B2GP-PLYP-D3(BJ)//ωB97X-D3(BJ) predicts that the electron-induced dipolar dissociation of gaseous PO<sub>2</sub>I into PO<sub>2</sub>⁻ and I⁺ (remark: not checked against measurements) has a thermochemical threshold energy at 0 K of 9.10 eV.

B2GP-PLYP-D3(BJ)//ωB97X-D3(BJ) predicts that the gas-phase dissociative electron attachment e⁻ + MeCH=NH → CH2CHNH + H⁻ (parent molecule: ethanimine) (remark: not checked against measurements) has a thermochemical threshold energy at 0 K of 3.36 eV.